Formula & Symmetry & Case & Method & Remark & Result & expt. \\
\hline
tetragonal PbTiO3 & P4mm & +4.5% biaxial strain in the (110) plane, other dimensions held & DFT (r2SCAN) & - & mean nearest-neighbour (NN) spacing 2.002 Å; min. Pb–1NN distance 2.487 Å; first-shell Pb bond distance (max.) 2.983 Å & - \\
Ba2OPo & P4/nmm & - & r2SCAN+D4 & - & m$_{h}$* (harmonic average over directions) 0.633 m_e & - \\
SiGe & P4$_{3}$22, no. 95 & uniaxial strain ε = +2.4% along [001] & hybrid DFT (HSE06) & - & theoretical VBM–CBM gap 0.95 eV & Si0.5Ge0.5 (alloy, amorphous): optical gap = 1.43 eV (film, hydrogenated a-Si,Ge:H, about 50 at.% Ge, magnetron sputtered, Tauc plot) \\
InGeSb & Cm, no. 8 & at the lattice parameters of InGeBi & hybrid DFT (HSE06) & - & electronic DOS in a window of about ±0.2 eV centered on the Fermi energy 0.488 states/eV per atom; average v$_{F}$ 9.509 10⁵ m/s & - \\
La2PdSn3 & Cm & - & vdW-DF3-opt1 & doubtful: it includes the strain energy of another functional's geometry & enthalpy of formation -0.80 eV per atom & - \\
ZnHfN$_{2}$ & R$\bar{3}$m, no. 166 & - & PBE0-1/3 & - & theoretical direct band gap 4.608 eV & - \\
SrAl2TeSe3 & Aem2 & - & DFT-PBEsol & - & ε$_{s}$ 10.4 & - \\
MgRhZnGa & F$\bar{4}$3m, no. 216 & - & PET-OMAD-S (machine-learned potential) & - & lowest q = 0 optical phonon frequency ν$_{opt}$ (minus sign if imaginary) 102.7 cm-1 & - \\